Simulation summary

ordered Cd0.6Zn0.4Te (#8) was studied in r²SCAN, where its directionally averaged hole effective mass (harmonic mean) equals 0.237 m₀. Within HSE06+D3, fcc Ar (at 3 gigapascals) is found to have an electron effective mass m* of 0.50 m₀. In the lab, Ar (solid, Fm-3m) at ambient pressure shows an electron mass of 0.45 m_e (from Wannier series of CH3I impurity, impurity exciton spectra). Within r²SCAN, Cd1 Hg1 S4 Zn2 (#121) (+2% axial strain in the [001] direction) is found to have a strain energy of 1.027 meV per atom and a uniaxial stress (+ tensile, − compressive) of 0.836 GPa. Na2HfF6 (Immm) was studied in r²SCAN+SOC (remark: doubtful), where its directionally averaged hole effective mass (harmonic mean) equals 4.033 m₀. Ca2NiAu3Ga4 (P-4m2) (+1.2% biaxial strain in the (100) plane) was studied in r²SCAN, where its mean atomic volume equals 19.5 A^3/atom. Within WC, Al2 Hf1 Ti2 Zn2 (#12) (+0.75% (001) biaxial strain) is found to have a mean density of states in a window of roughly ±0.4 eV centred on E_F of 0.762 states/eV per atom. Within PBEsol, Ag1 Cr2 O8 Sc1 (#119) is found to have an electron effective mass m* of 1.29 m₀. Within HSE06, Co2 Mo1 Ni7 W2 (#12) (-4.5% (010) biaxial strain) is found to have a computed band-gap energy of 0.00 eV. RbRhSe2 (R-3m) was studied in LDA, where its directionally averaged hole effective mass (harmonic mean) equals 1.015 m₀. zinc-blende TiN was studied in HSE06, where its mean density of states in a window of roughly ±0.4 eV centred on E_F equals 0.287 states/eV per atom. ZrGe5As8 (I-4) was studied in PET-MAD-S 1.6 (machine-learned potential), where its heat of formation equals 0.04 eV atom⁻¹. ErZrCo2 (P4/mmm) was studied in PBEsol (remark: doubtful), where its heat of formation equals -0.24 eV atom⁻¹.